{"formula": "monoclinic ordered Bi2Te1.5S1.5", "sg": "Cm, monoclinic", "xc": "optB86b-vdW", "net magnetization [Bohr magnetons per atom]": 0.0}
{"formula": "Mg2TiO4", "sg": "P4122", "xc": "HSE06 hybrid DFT", "computed VBM–CBM gap [eV]": 5.2}
{"formula": "tetragonal K2BaTa2O7", "sg": "I4/mmm, tetragonal", "case": "(001) surface plane", "xc": "r2SCAN+rVV10", "E_vac − E_CBM (semilocal DFT) [eV]": 1.75, "semilocal ionization energy [eV]": 4.33}
{"formula": "triclinic samarium selenite", "sg": "P-1, triclinic", "xc": "r2SCAN+D4", "bulk modulus B [GPa]": 45}